r2SCAN+D3(BJ) predicts that VW3Se7Te [P3m1, no. 156] has a bulk modulus of 49 GPa.
HSE06 predicts that KYO2 [P63/mmc, no. 194] (pressurized to 10 GPa) has a bulk modulus of 130 GPa.
PBEsol predicts that V3In [P4/mmm, no. 123] has a bulk modulus of 155 GPa.
MACE-MPA-0 (machine-learned potential) gives Rb6O2ClBr [Cmmm, no. 65] a bulk modulus of 19 GPa.
PBEsol gives Ru3CoNiAl5 [P4mm, no. 99] a bulk modulus of 201 GPa.
SevenNet-l3i5 (machine-learned potential) gives Nb2Ti3Cu4 [P-3m1, no. 164] (at the lattice parameters of Nb2Ti3Mo4) a bulk modulus of 86 GPa.
PET-OMat-S (machine-learned potential) gives strontium nickelate [P63mc, no. 186] a bulk modulus of 76 GPa.
PET-OMat-S (machine-learned potential) gives LaPdAl [Pnma, no. 62] a bulk modulus of 78 GPa.
SevenNet-l3i5 (machine-learned potential) predicts that Sr6SnSiO2 [P4/mmm, no. 123] (at the lattice parameters of Ca6SnSiO2) has a bulk modulus of 130 GPa.
PET-OMat-S (machine-learned potential) gives FeCo3B2 [Fmm2, no. 42] a bulk modulus of 250 GPa.
PET-OMat-S (machine-learned potential) gives HgBe3S3Te [R3m] a bulk modulus of 47 GPa.
PBEsol gives CdHg2Zn2Se5 [R3m, no. 160] a bulk modulus of 55 GPa.
PBEsol predicts that Sr2ZnSb2 [Cmc21, no. 36] has a bulk modulus of 37 GPa.
PET-OMat-S (machine-learned potential) predicts that Zr2FeN [P63/mmc, no. 194] has a bulk modulus of 149 GPa.
PBEsol predicts that Fr2PtH4 [I4/mmm, no. 139] has a bulk modulus of 14 GPa.
PET-MAD-S 1.6 (machine-learned potential) gives iridium(IV) selenide [Pa-3, no. 205] a bulk modulus of 121 GPa.
PET-OMat-S (machine-learned potential) gives Ti3Pt2NiSi3 [Imm2, no. 44] a bulk modulus of 159 GPa.
PET-OMAD-S (machine-learned potential) gives Cu3AgSn5 [I-4m2, no. 119] a bulk modulus of 73 GPa.
SevenNet-l3i5 (machine-learned potential) gives HgZn5Te6 [P3m1, no. 156] a bulk modulus of 42 GPa.
optPBE-vdW predicts that Mg2Ga2S2Se3 [P-3m1, no. 164] has a bulk modulus of 34 GPa.
PBEsol gives InAl4As4Sb [I-4m2, no. 119] a bulk modulus of 64 GPa.
PET-OMat-S (machine-learned potential) gives La4YZr3Bi2Sb2 [C2] a bulk modulus of 63 GPa.
PET-OMat-S (machine-learned potential) gives TaIr2 [Cmmm] a bulk modulus of 290 GPa.
PET-OMat-S (machine-learned potential) predicts that LiRhSi2 [P21/m, no. 11] (remark: doubtful) has a bulk modulus of 89 GPa.